Simulation summary

When the etch step (*Si)Si(OH)3 + H2O(g) + H2O(g) → *SiH + H2O(g) + Si(OH)4(g) (H2O breaking the last Si-Si back bond, with a second H2O as the proton's relay; once the site has reacted with 2 H2O) on Si(100)-(2×1), with one H on each dimer atom (1.18 nm² cell) is calculated with transition-state theory on rev-vdW-DF2//r²SCAN+rVV10 (remark: r2SCAN+rVV10 missed its lab check on barriers; a higher saddle may lie on the way; the saddle may be that of another motion), the log10 of the rate constant of crossing the barrier in s⁻¹ (from the adsorbed state, 25 °C) is -7.3, the log10 of the rate constant of crossing the barrier in s⁻¹ (from the adsorbed state, 250 °C) is 1.1 and the log10 of the rate constant of crossing the barrier in s⁻¹ (from the adsorbed state, 600 °C) is 5.6.